Computed values

compound; system; method; remark; electron transfer from the bottom layer to the top layer [×10¹² cm⁻²]
parallel-stacked bilayer MoS₂ in AbA BcB registry; 1 GPa out-of-plane compression, bottom-to-top site notation, anions capitalized; r2SCAN+rVV10; not checked against measurements; 2.29
a parallel bilayer of H-MoTe2 in AbA BcB stacking; at +2% biaxial strain, sites lettered from the bottom, anions in capitals; r2SCAN+rVV10; not checked against measurements; 1.88
parallel-stacked bilayer MoSe₂ in AbA BcB registry; ε_biaxial = -2%, registry given bottom first, anions in caps; r2SCAN+rVV10; not checked against measurements; 1.21
parallel-stacked bilayer WSe₂ in AbA BcB registry; ε_biaxial = -1%, registry given bottom first, anions in caps; r2SCAN+rVV10; not checked against measurements; 1.27